Computed values

- HfNb<sub>2</sub>O<sub>7</sub> [Pa-3, No. 205]: DFT (r2SCAN) volume 19.4 Å³ per atom
- B<sub>2</sub>CdO<sub>4</sub> [Cccm, No. 66], +1.6% [100] uniaxial strain: DFT (PBEsol) static dielectric constant 11.3
- ZnY2ScC [P4/mmm]: hybrid DFT (HSE06) lowest optical phonon at the zone centre (negative if imaginary) 85.25 cm⁻¹
- Ba<sub>2</sub>KO<sub>5</sub>Sb [Immm, No. 71]: DFT (PBEsol) static dielectric constant 21.7
- Ti2VAu [P4/mmm]: WC volume 15.6 Å³ per atom
- MgO<sub>6</sub>Sc<sub>2</sub>Sn [R3, No. 146]: AM05 mean electron effective mass 0.56 electron masses
- YC8 [P6/mmm]: MACE-MPA-0 (machine-learned potential) (remark: without LO-TO splitting) highest zone-center phonon frequency 1152 cm⁻¹
- Nb2PtAu [P4/mmm]: DFT (r2SCAN) resistivity at 300 K 14.5 μΩ cm
- β-Ag<sub>2</sub>CdI<sub>4</sub> [I-42m, No. 121], +2.4% equibiaxial strain in (100): DFT-LDA theoretical smallest direct gap 1.487 eV
- AgGaTe<sub>2</sub> [P1, No. 1]: DFT (r2SCAN) formation energy -0.24 eV per atom [measured: AgGaTe2 (I-42d): formation enthalpy -140.2 kJ/mol]
- Co<sub>7</sub>In [Fm-3m, No. 225]: DFT (PBEsol) lowest optical phonon at the zone centre (negative if imaginary) 55.90 cm⁻¹
- AgAu<sub>2</sub>In<sub>3</sub> [R3m, No. 160]: DFT (r2SCAN) formation energy -0.23 eV per atom
- Cr<sub>3</sub>FeMo<sub>2</sub> [R-3m, No. 166], -1.5% [11-20] uniaxial strain: DFT (PBEsol) density of states within about 0.2 eV of the Fermi level 1.426 states/eV per atom, energy relative to the unstrained cell 2.402 meV/atom, uniaxial stress, positive in tension -4.399 GPa
- CoGa<sub>2</sub>Se<sub>4</sub> [I-42m, No. 121], -0.75% equibiaxial strain in (001): r2SCAN+rVV10 net magnetic moment 0.00 μB per atom
- CGe<sub>4</sub>Sn<sub>3</sub> [P3m1, No. 156]: GFN1-xTB (tight binding) (remark: without LO-TO splitting) highest zone-center phonon frequency 672 cm⁻¹
- As<sub>2</sub>Cl<sub>2</sub>O<sub>6</sub>Ti [P-3, No. 147]: r2SCAN+D3(BJ) (remark: doubtful) hole mass (harmonic mean over directions) 3.432 m_e